Calculated properties

crystal, symmetry, case, functional, remark, result
InP, No. 216, "interstitial oxygen at the 30° Shockley partial with an phosphorus core, Burgers vector 1/6⟨112⟩, line along ⟨110⟩, glide plane (111), core structure: glide set, with its core atoms paired along the line, one defect per 16.7 Å of line", dielectric-dependent r2SCAN hybrid on r2SCAN geometries, the same calculation in r2SCAN missed its lab check in Si, "segregation energy to the dislocation for charge state 0, sign chosen so that positive means attraction 0.90 eV"
GaP, F-43m, "Ga vacancy at the P core of the Lomer edge dislocation, Burgers vector 1/2⟨110⟩, line along ⟨110⟩, glide plane (001), core structure: 5/7 ring, one defect per 15.4 Å of line", HSE06 on r2SCAN geometries, "the same calculation in r2SCAN missed its lab check in Si; may be much too strong, as the cell's other dislocations add to the shear; includes the potential of a charged line, which depends on the cell; the crystal between the cell's cores is strongly sheared", "defect–dislocation interaction energy, attraction counted as positive, Fermi energy 0.37 eV above the valence band edge 1.29 eV; defect–dislocation interaction energy, attraction counted as positive, Fermi energy 1.59 eV above the valence band edge 2.22 eV"
SiC, No. 216, "Ta_Si at the Si core of the 90° Shockley partial dislocation, Burgers vector 1/6⟨112⟩, line along ⟨110⟩, glide plane (111), core structure: glide set, with the double-period reconstruction, one defect per 12.3 Å of line", r2SCAN, this method missed its lab check in Si, "defect–dislocation interaction energy, attraction counted as positive, Fermi energy 0.52 eV above the valence band edge 0.90 eV; defect–dislocation interaction energy, attraction counted as positive, Fermi energy 1.72 eV above the valence band edge 0.98 eV"
GaAs, No. 216, "substitutional Be on the Ga site at the Ga core of the undissociated 60° dislocation, Burgers vector 1/2⟨110⟩, line along ⟨110⟩, glide plane (111), core structure: glide set, with a 5/7 ring and a single period, one defect per 16.0 Å of line", r2SCAN, "this method missed its lab check in Si; includes the potential of a charged line, which depends on the cell", "segregation energy to the dislocation for charge state -1, sign chosen so that positive means attraction 0.27 eV"
Si, No. 227, "V interstitial at the 30° Shockley partial dislocation, Burgers vector 1/6⟨112⟩, line along ⟨110⟩, glide plane (111), core structure: glide set, with its core atoms paired along the line, one defect per 15.4 Å of line", dielectric-dependent r2SCAN hybrid on r2SCAN geometries, the same calculation in r2SCAN missed its lab check, "segregation energy to the dislocation for charge state +1, sign chosen so that positive means attraction 0.18 eV"
GaSb, F-43m, "Be on Ga's site at the Ga core of the 90° Shockley partial, Burgers vector 1/6⟨112⟩, line along ⟨110⟩, glide plane (111), core structure: glide set, with the double-period reconstruction, one defect per 17.3 Å of line", r2SCAN, "this method missed its lab check in Si; only the best place tried, as it's hardly bound or is repelled; includes the potential of a charged line, which depends on the cell", "segregation energy to the dislocation for charge state -1, sign chosen so that positive means attraction -0.18 eV"
AlN, No. 186, "Na interstitial at the c-type screw TD, b = [0001], u = [0001], lowest-energy core of those found, linear defect density 1/(10.0 Å)", r2SCAN, "this method missed its lab check in Si; the core shifts or is rebuilt, so it depends on the defects' spacing", "defect–dislocation interaction energy, attraction counted as positive, Fermi energy 1.18 eV above the valence band edge 3.72 eV; defect–dislocation interaction energy, attraction counted as positive, Fermi energy 3.33 eV above the valence band edge 6.06 eV"
AlSb, No. 216, "O substituting for Sb at the Al core of a 30° Shockley partial, Burgers vector 1/6⟨112⟩, line along ⟨110⟩, glide plane (111), core structure: glide set, with its core atoms paired along the line, one defect per 17.5 Å of line", dielectric-dependent r2SCAN hybrid on r2SCAN geometries, "the same calculation in r2SCAN missed its lab check in Si; includes the potential of a charged line, which depends on the cell", "defect–dislocation interaction energy at EF = Eg/2 above the VBM, attraction counted as positive, charge +1 at the core and -1 in bulk 0.96 eV"
Ge, No. 227, "undissociated screw dislocation with interstitial Li at its core,, Burgers vector 1/2⟨110⟩, line along ⟨110⟩, core structure: glide set, reconstructed with a double period, one defect per 16.1 Å of line", HSE06 on r2SCAN geometries, "the same calculation in r2SCAN missed its lab check in Si; the clean core has a lower form, which was corrected for; an electronic state is unsure", "segregation energy to the dislocation for charge state +1, sign chosen so that positive means attraction 0.40 eV"
Ta, No. 229, "Ar solute substituting for Ta at the edge dislocation with Burgers vector 1/2⟨111⟩, b = 1/2⟨111⟩, ξ ∥ ⟨112⟩, (110) glide plane, defect repeated periodically every 8.0 Å along the line", RPBE on PBEsol geometries, the same calculation in r2SCAN missed its lab check, "Eb to the dislocation, positive if attractive 1.24 eV"
C, Fd-3m, "interstitial B at the Lomer edge dislocation, Burgers vector 1/2⟨110⟩, line along ⟨110⟩, glide plane (001), core structure: 5/7 ring, one defect per 10.1 Å of line", HSE06 on r2SCAN geometries, the same calculation in r2SCAN missed its lab check in Si; the crystal between the cell's cores is strongly sheared, "segregation energy to the dislocation for charge state -1, sign chosen so that positive means attraction 7.73 eV; segregation energy to the dislocation for charge state 0, sign chosen so that positive means attraction 7.02 eV"